Computed values

## (100) surface of TiN, initially bare, with 11.2 fluorine atoms added per square nanometer, recoil ejection of F from the surface, fluorine at the very top of the slab, attached through 1 F–Ti bond, recoiling perpendicularly outward, 0 K, 0.71 nm² cell
r²SCAN molecular dynamics results
remark: not checked against measurements
critical recoil energy: 6.28 eV
threshold recoil energy divided by the unrelaxed removal energy: 1.13

## bare CoSi2(111), ending in a Si-Co-Si trilayer, surface Si atom (bonded to 4 Co and 2 Si, and to O of the adsorbate; 1.3 Å below the adsorbate-free surface's top heavy atom; one of 2 alike) beside reacted O2 (split into 2 × O (on Si)), coverage 0.91 per nm²
RPBE ΔSCF on r²SCAN+rVV10 geometries results
remark: its lab check passed, but had no case like this; other products may be lower
Si 2p3/2 core-level binding energy relative to EF (calibrated against one experimental peak): 100.14 eV
Si 2p3/2 binding energy shift relative to the substrate peak: 0.64 eV

## CaAuAl (Pnma), geometry optimized at the r²SCAN level, axis convention b < a < c
r²SCAN with spin–orbit coupling results
Sharvin conductance per unit area through the (111) plane: 0.373 ×10¹⁵ S/m²

## molybdenum (Mo) (Im-3m), uniaxial strain εzz, z ⊥ (110), εxx = εyy = εxy = 0
DFT-r2SCAN results
stiffness of the softest long-wavelength acoustic mode at a tensile strain of 15%: 22.6 GPa
stiffness of the softest long-wavelength acoustic mode at a tensile strain of 18%: 15.3 GPa